Calculated properties

Within DFT (r2SCAN), tetragonal Ru2SrBP (I4mm, #107) is found to have a reflectance at a wavelength of 450 nm of 37 %, a reflectance at a wavelength of 550 nm of 39 %, a reflectance at a wavelength of 633 nm of 38 % and a reflectance at a wavelength of 650 nm of 37 %.
hexagonal AuAgPd3Sr (P-6m2, #187) was studied in DFT (r2SCAN), where its reflectance at a wavelength of 450 nm equals 54 %, its reflectance at a wavelength of 550 nm equals 58 %, its reflectance at a wavelength of 633 nm equals 57 % and its reflectance at a wavelength of 650 nm equals 57 %.
Within r²SCAN+rVV10, Ba2AuS (Pmmn) is found to have a reflectance at a wavelength of 450 nm of 14 %, a reflectance at a wavelength of 550 nm of 9 %, a reflectance at a wavelength of 633 nm of 11 % and a reflectance at a wavelength of 650 nm of 18 %.
tetragonal MnCaC (P4/nmm, #129) was studied in r²SCAN+rVV10, where its reflectance at a wavelength of 450 nm equals 28 %, its reflectance at a wavelength of 550 nm equals 41 %, its reflectance at a wavelength of 633 nm equals 52 % and its reflectance at a wavelength of 650 nm equals 54 %.
Within DFT (r2SCAN), hexagonal Pd3Mg5 (P-62m, #189) is found to have a reflectance at a wavelength of 450 nm of 60 %, a reflectance at a wavelength of 550 nm of 59 %, a reflectance at a wavelength of 633 nm of 65 % and a reflectance at a wavelength of 650 nm of 65 %.
orthorhombic Rh2LaAs (Cmcm, #63) was studied in DFT (r2SCAN), where its reflectance at a wavelength of 450 nm equals 49 %, its reflectance at a wavelength of 550 nm equals 51 %, its reflectance at a wavelength of 633 nm equals 49 % and its reflectance at a wavelength of 650 nm equals 50 %.
Within DFT (r2SCAN), tetragonal Mg12Sr (I4/mmm, #139) is found to have a reflectance at a wavelength of 450 nm of 85 %, a reflectance at a wavelength of 550 nm of 85 %, a reflectance at a wavelength of 633 nm of 84 % and a reflectance at a wavelength of 650 nm of 84 %.
Within DFT (r2SCAN), orthorhombic IrVHf (Imma, #74) is found to have a reflectance at a wavelength of 450 nm of 56 %, a reflectance at a wavelength of 550 nm of 57 %, a reflectance at a wavelength of 633 nm of 58 % and a reflectance at a wavelength of 650 nm of 58 %.
tetragonal Ni5SiB (P4/mmm, #123) was studied in DFT (r2SCAN), where its reflectance at a wavelength of 450 nm equals 58 %, its reflectance at a wavelength of 550 nm equals 61 %, its reflectance at a wavelength of 633 nm equals 61 % and its reflectance at a wavelength of 650 nm equals 62 %.
Within DFT (r2SCAN), monoclinic In3Rh2Sc2 (C2/m, #12) is found to have a reflectance at a wavelength of 450 nm of 48 %, a reflectance at a wavelength of 550 nm of 47 %, a reflectance at a wavelength of 633 nm of 46 % and a reflectance at a wavelength of 650 nm of 47 %.
La2Rh4P3 (I-4m2) was studied in DFT (r2SCAN), where its reflectance at a wavelength of 450 nm equals 47 %, its reflectance at a wavelength of 550 nm equals 44 %, its reflectance at a wavelength of 633 nm equals 46 % and its reflectance at a wavelength of 650 nm equals 46 %.
cubic ScY3O (Pm-3m, #221) was studied in DFT (r2SCAN), where its reflectance at a wavelength of 450 nm equals 47 %, its reflectance at a wavelength of 550 nm equals 50 %, its reflectance at a wavelength of 633 nm equals 49 % and its reflectance at a wavelength of 650 nm equals 49 %.